Simulation summary

With r2SCAN with half a core hole, we obtain for an O atom (neighbours In at 2.06 Å (which has 5 O), In at 2.06 Å (6 O), In at 2.14 Å (5 O), In at 2.64 Å (6 O)) in amorphous InGaZnO4 of low density (5.24 g/cm³) (defect-free, quenched sample 3, 1 eV broadening, energy scale calibrated to ZnO's measured peak) (remark: such values missed their lab check; a learned potential made the glass) an O K-edge XANES onset energy at σ = 0.25 Mb of 531.37 eV, an O K-edge XAS intensity-weighted average energy (IWAE, 528–548 eV) of 538.46 eV, an O K-edge XANES peak energy (peak 1 of 2) of 533.0 eV and an energy of the 2nd of 2 peaks in the O K-edge XANES of 539.1 eV.

With LAK with a full core hole on r2SCAN geometries, we obtain for an O atom (neighbours In at 2.07 Å (which has 6 O), In at 2.24 Å (6 O), In at 2.25 Å (6 O), In at 2.28 Å (6 O)) in In₂O₃ (amorphous) (defect-free, quenched sample 4, 1 eV broadening, energy scale calibrated to ZnO's measured peak) (remark: such values missed their lab check; a learned potential made the glass) an O K-edge XANES onset energy at σ = 0.25 Mb of 531.24 eV, an O K-edge XAS intensity-weighted average energy (IWAE, 528–548 eV) of 538.22 eV, an O K-edge XANES peak energy (peak 1 of 3) of 533.5 eV, an energy of the 2nd of 3 peaks in the O K-edge XANES of 537.7 eV and an E_peak (O K-edge absorption, peak 3 of 3) of 545.0 eV.

With r2SCAN with half a core hole, we obtain for an O atom (neighbours Ga at 1.84 Å (which has 4 O), Ga at 1.86 Å (4 O), Zn at 1.89 Å (4 O); 2.48 Å from the defect) at an O vacancy (charge +2; the missing O was bonded to 3 Ga; nearest metals Ga at 2.5 Å, Ga at 2.7 Å, Ga at 3.3 Å, Zn at 3.3 Å and Zn at 3.4 Å) in amorphous In-Ga-Zn-O (In:Ga:Zn = 1:2:1) (1 eV broadening, energy scale calibrated to ZnO's measured peak) (remark: such values missed their lab check; a learned potential made the glass; includes a lasting rearrangement of the glass) an O K-edge XANES onset energy at σ = 0.25 Mb of 533.00 eV, an O K-edge XAS intensity-weighted average energy (IWAE, 528–548 eV) of 539.34 eV, an O K-edge XANES peak energy (peak 1 of 2) of 536.4 eV and an energy of the 2nd of 2 peaks in the O K-edge XANES of 540.0 eV.

With r2SCAN with a full core hole, we obtain for an O atom (neighbours Ga at 1.86 Å (which has 4 O), Ga at 1.87 Å (5 O), Ga at 1.93 Å (5 O)) in Ga₂O₃ (amorphous) (defect-free, quenched sample 4, 1 eV broadening, energy scale calibrated to ZnO's measured peak) (remark: such values missed their lab check; a learned potential made the glass) an O K-edge XANES onset energy at σ = 0.25 Mb of 532.79 eV, an O K-edge XAS intensity-weighted average energy (IWAE, 528–548 eV) of 538.89 eV, an O K-edge XANES peak energy (peak 1 of 3) of 534.4 eV, an energy of the 2nd of 3 peaks in the O K-edge XANES of 537.1 eV and an E_peak (O K-edge absorption, peak 3 of 3) of 541.0 eV.

Calculations on an O atom (neighbours Ga at 1.97 Å (which has 3 O), Zn at 2.01 Å (4 O), In at 2.15 Å (4 O), In at 2.32 Å (6 O); 2.5 Å from the defect) at an O vacancy (charge 0; the missing O was bonded to 1 In, 1 Ga and 1 Zn; nearest metals Ga at 1.5 Å, Zn at 1.6 Å, In at 2.2 Å, Zn at 3.3 Å and Zn at 3.4 Å) in amorphous In-Ga-Zn-O (In:Ga:Zn = 2:1:2) (1 eV broadening, energy scale calibrated to ZnO's measured peak) with r2SCAN with a full core hole (remark: such values missed their lab check; a learned potential made the glass) yield an O K-edge XANES onset energy at σ = 0.25 Mb of 531.05 eV, an O K-edge XAS intensity-weighted average energy (IWAE, 528–548 eV) of 538.24 eV, an O K-edge XANES peak energy (peak 1 of 3) of 531.6 eV, an energy of the 2nd of 3 peaks in the O K-edge XANES of 534.9 eV and an E_peak (O K-edge absorption, peak 3 of 3) of 537.8 eV.

Calculations on an O atom (neighbours Ga at 1.80 Å (which has 4 O), Ga at 1.84 Å (4 O), Zn at 2.07 Å (4 O)) in amorphous In-Ga-Zn-O (In:Ga:Zn = 1:1:2) (defect-free, quenched sample 2, 1 eV broadening, energy scale calibrated to ZnO's measured peak) with r2SCAN with half a core hole (remark: such values missed their lab check; a learned potential made the glass) yield an O K-edge XANES onset energy at σ = 0.25 Mb of 532.66 eV, an O K-edge XAS intensity-weighted average energy (IWAE, 528–548 eV) of 539.10 eV, an O K-edge XANES peak energy (peak 1 of 2) of 537.1 eV and an energy of the 2nd of 2 peaks in the O K-edge XANES of 539.1 eV.

With r2SCAN with a full core hole, we obtain for an O atom (neighbours Zn at 1.84 Å (which has 4 O), Zn at 1.97 Å (4 O), In at 2.05 Å (5 O)) in amorphous In-Ga-Zn-O (In:Ga:Zn = 1:1:4) (defect-free, quenched sample 3, 1 eV broadening, energy scale calibrated to ZnO's measured peak) (remark: such values missed their lab check; a learned potential made the glass) an O K-edge XANES onset energy at σ = 0.25 Mb of 531.33 eV, an O K-edge XAS intensity-weighted average energy (IWAE, 528–548 eV) of 538.61 eV, an O K-edge XANES peak energy (peak 1 of 4) of 534.0 eV, an energy of the 2nd of 4 peaks in the O K-edge XANES of 536.2 eV, an E_peak (O K-edge absorption, peak 3 of 4) of 538.6 eV and an O K-edge XANES peak energy (peak 4 of 4) of 545.0 eV.

Calculations on an O atom (of a hydroxyl; neighbours Ga at 1.93 Å (which has 5 O), In at 2.12 Å (5 O); H at 0.993 Å; 0.99 Å from the defect) at interstitial H (charge +1; as a hydroxyl; nearest metals Ga at 2.4 Å, In at 2.6 Å, In at 2.6 Å, In at 2.9 Å and In at 3.2 Å) in indium gallium oxide (amorphous, 1 In per 1 Ga) (1 eV broadening, energy scale calibrated to ZnO's measured peak) with LAK with a full core hole on r2SCAN geometries (remark: such values missed their lab check; a learned potential made the glass) yield an O K-edge XANES onset energy at σ = 0.25 Mb of 533.38 eV, an O K-edge XAS intensity-weighted average energy (IWAE, 528–548 eV) of 539.54 eV, an O K-edge XANES peak energy (peak 1 of 2) of 538.5 eV and an energy of the 2nd of 2 peaks in the O K-edge XANES of 546.6 eV.

Calculations on an O atom (neighbours In at 2.15 Å (which has 6 O), In at 2.19 Å (6 O), In at 2.25 Å (6 O), In at 2.27 Å (6 O)) in amorphous In-Ga-Zn oxide (In:Ga:Zn = 2:1:1) (defect-free, quenched sample 3, 1 eV broadening, energy scale calibrated to ZnO's measured peak) with r2SCAN with half a core hole (remark: such values missed their lab check; a learned potential made the glass) yield an O K-edge XANES onset energy at σ = 0.25 Mb of 531.27 eV, an O K-edge XAS intensity-weighted average energy (IWAE, 528–548 eV) of 538.32 eV, an O K-edge XANES peak energy (peak 1 of 3) of 533.3 eV, an energy of the 2nd of 3 peaks in the O K-edge XANES of 539.2 eV and an E_peak (O K-edge absorption, peak 3 of 3) of 546.5 eV.

Calculations on an O atom (neighbours Ga at 1.89 Å (which has 4 O), Zn at 1.97 Å (4 O), Ga at 2.01 Å (5 O), In at 2.23 Å (5 O); 3.13 Å from the defect) at an O vacancy (charge +2; the missing O was bonded to 2 In and 1 Zn; nearest metals In at 2.2 Å, In at 2.5 Å, Zn at 2.7 Å, Ga at 3.4 Å and Ga at 3.5 Å) in amorphous In-Ga-Zn-O (In:Ga:Zn = 1:3:2) (1 eV broadening, energy scale calibrated to ZnO's measured peak) with r2SCAN with a full core hole (remark: such values missed their lab check; a learned potential made the glass; includes a lasting rearrangement of the glass) yield an O K-edge XANES onset energy at σ = 0.25 Mb of 532.66 eV, an O K-edge XAS intensity-weighted average energy (IWAE, 528–548 eV) of 538.64 eV, an O K-edge XANES peak energy (peak 1 of 2) of 535.5 eV and an energy of the 2nd of 2 peaks in the O K-edge XANES of 540.5 eV.

With r2SCAN with half a core hole, we obtain for an O atom (neighbours Ga at 1.83 Å (which has 4 O), Ga at 2.02 Å (4 O), Zn at 2.12 Å (4 O), In at 2.14 Å (5 O); 1.69 Å from the defect) at an O vacancy (charge +2; the missing O was bonded to 1 In, 1 Ga and 2 Zn; nearest metals Ga at 1.9 Å, In at 2.4 Å, Zn at 2.4 Å, Zn at 2.9 Å and Zn at 3.0 Å) in amorphous In-Ga-Zn-O (In:Ga:Zn = 3:1:2) (1 eV broadening, energy scale calibrated to ZnO's measured peak) (remark: such values missed their lab check; a learned potential made the glass; includes a lasting rearrangement of the glass) an O K-edge XANES onset energy at σ = 0.25 Mb of 532.66 eV, an O K-edge XAS intensity-weighted average energy (IWAE, 528–548 eV) of 539.29 eV, an O K-edge XANES peak energy (peak 1 of 3) of 535.9 eV, an energy of the 2nd of 3 peaks in the O K-edge XANES of 540.9 eV and an E_peak (O K-edge absorption, peak 3 of 3) of 546.9 eV.

Calculations on the O atom (of those within 4 Å) whose 1s level changes most at an O vacancy (charge 0) in amorphous In-Ga-Zn-O (In:Ga:Zn = 3:1:1) with r2SCAN with half a core hole (remark: such values missed their lab check; a learned potential made the glass; some sites may ionize in a larger cell; some sites include a lasting rearrangement of the glass) yield a mean O K-edge absorption onset over 16 sites (cross-section threshold 0.25 Mb, 1 eV broadening, calibrated to the measured ZnO peak) of 531.55 eV, a lowest site-resolved O K-edge NEXAFS onset (16 sites, threshold of 0.25 Mb, spectra broadened by 1 eV and calibrated to the experimental peak of ZnO) of 529.86 eV, a maximum O K-edge absorption onset over 16 sites (cross-section threshold 0.25 Mb, 1 eV broadening, calibrated to the measured ZnO peak) of 532.36 eV, a 1σ scatter of the O K-edge XAS onset over 16 sites of 0.65 eV, a mean O K-edge NEXAFS onset of the 3 sites having 3 In as bonded neighbours (threshold of 0.25 Mb, spectra broadened by 1 eV and calibrated to the experimental peak of ZnO) of 530.53 eV and an average O K-edge XAS onset for the 3 atoms with 3 In and 1 Ga nearest neighbors (σ_abs = 0.25 Mb, 1 eV broadening, calibrated against the measured peak of ZnO) of 531.51 eV.

Calculations on an O atom (neighbours In at 2.01 Å (which has 5 O), In at 2.12 Å (5 O), In at 2.12 Å (6 O)) in amorphous In-Zn oxide (In:Zn = 1:1) (defect-free, quenched sample 4, 1 eV broadening, energy scale calibrated to ZnO's measured peak) with r2SCAN with half a core hole (remark: such values missed their lab check; a learned potential made the glass) yield an O K-edge XANES onset energy at σ = 0.25 Mb of 531.29 eV, an O K-edge XAS intensity-weighted average energy (IWAE, 528–548 eV) of 538.20 eV, an O K-edge XANES peak energy (peak 1 of 3) of 533.3 eV, an energy of the 2nd of 3 peaks in the O K-edge XANES of 538.0 eV and an E_peak (O K-edge absorption, peak 3 of 3) of 541.8 eV.

Calculations on an O atom (of a hydroxyl; neighbours Ga at 1.89 Å (which has 4 O), Zn at 2.06 Å (4 O); H at 0.965 Å; 0.97 Å from the defect) at interstitial H (charge +1; as a hydroxyl; nearest metals Ga at 2.4 Å, Zn at 2.6 Å, Zn at 2.7 Å, Zn at 2.8 Å and Ga at 3.2 Å) in amorphous In-Ga-Zn-O (In:Ga:Zn = 1:3:6) (1 eV broadening, energy scale calibrated to ZnO's measured peak) with r2SCAN with half a core hole (remark: such values missed their lab check; a learned potential made the glass) yield an O K-edge XANES onset energy at σ = 0.25 Mb of 533.92 eV, an O K-edge XAS intensity-weighted average energy (IWAE, 528–548 eV) of 540.24 eV, an O K-edge XANES peak energy (peak 1 of 2) of 538.3 eV and an energy of the 2nd of 2 peaks in the O K-edge XANES of 542.4 eV.

With r2SCAN with a full core hole, we obtain for an O atom (neighbours Zn at 1.96 Å (which has 4 O), Ga at 1.99 Å (3 O), Zn at 2.00 Å (4 O), Zn at 2.09 Å (4 O); 3.05 Å from the defect) at an O vacancy (charge 0; the missing O was bonded to 1 In, 1 Ga and 1 Zn; nearest metals Ga at 1.5 Å, Zn at 1.7 Å, In at 2.4 Å, Zn at 3.2 Å and In at 3.7 Å) in amorphous In-Ga-Zn-O (In:Ga:Zn = 5:1:6) (1 eV broadening, energy scale calibrated to ZnO's measured peak) (remark: such values missed their lab check; a learned potential made the glass) an O K-edge XANES onset energy at σ = 0.25 Mb of 532.20 eV, an O K-edge XAS intensity-weighted average energy (IWAE, 528–548 eV) of 538.45 eV and an energy of the absorption maximum in the single-peaked O K-edge spectrum of 536.4 eV.

With r2SCAN with half a core hole, we obtain for an O atom (of a hydroxyl; neighbours In at 2.13 Å (which has 6 O), In at 2.27 Å (6 O), In at 2.30 Å (6 O); H at 1.003 Å; 1.0 Å from the defect) at interstitial H (charge +1; as a hydroxyl; nearest metals In at 2.5 Å, In at 2.7 Å, In at 2.7 Å, In at 2.9 Å and In at 3.0 Å) in indium gallium oxide (amorphous, 3 In per 1 Ga) (1 eV broadening, energy scale calibrated to ZnO's measured peak) (remark: such values missed their lab check; a learned potential made the glass; includes a lasting rearrangement of the glass) an O K-edge XANES onset energy at σ = 0.25 Mb of 533.65 eV, an O K-edge XAS intensity-weighted average energy (IWAE, 528–548 eV) of 539.81 eV, an O K-edge XANES peak energy (peak 1 of 2) of 535.2 eV and an energy of the 2nd of 2 peaks in the O K-edge XANES of 540.6 eV.

Calculations on an O atom (neighbours Zn at 1.94 Å (which has 4 O), In at 2.05 Å (5 O), In at 2.16 Å (5 O)) in amorphous In-Ga-Zn oxide (In:Ga:Zn = 4:2:3) (defect-free, quenched sample 1, 1 eV broadening, energy scale calibrated to ZnO's measured peak) with r2SCAN with half a core hole (remark: such values missed their lab check; a learned potential made the glass) yield an O K-edge XANES onset energy at σ = 0.25 Mb of 531.42 eV, an O K-edge XAS intensity-weighted average energy (IWAE, 528–548 eV) of 538.39 eV, an O K-edge XANES peak energy (peak 1 of 5) of 533.2 eV, an energy of the 2nd of 5 peaks in the O K-edge XANES of 535.3 eV, an E_peak (O K-edge absorption, peak 3 of 5) of 537.5 eV and an O K-edge XANES peak energy (peak 4 of 5) of 543.6 eV.

With LAK with a full core hole on r2SCAN geometries, we obtain for an O atom (of a hydroxyl; neighbours In at 2.11 Å (which has 5 O), In at 2.15 Å (5 O); H at 0.990 Å; 0.99 Å from the defect) at interstitial H (charge +1; as a hydroxyl; nearest metals In at 2.6 Å, In at 2.6 Å, In at 2.7 Å, In at 3.2 Å and In at 3.5 Å) in amorphous In-Ga-Zn-O (In:Ga:Zn = 4:1:1) (1 eV broadening, energy scale calibrated to ZnO's measured peak) (remark: such values missed their lab check; a learned potential made the glass; the structure isn't a minimum in HSE06) an O K-edge XANES onset energy at σ = 0.25 Mb of 532.81 eV, an O K-edge XAS intensity-weighted average energy (IWAE, 528–548 eV) of 539.39 eV, an O K-edge XANES peak energy (peak 1 of 2) of 538.9 eV and an energy of the 2nd of 2 peaks in the O K-edge XANES of 545.4 eV.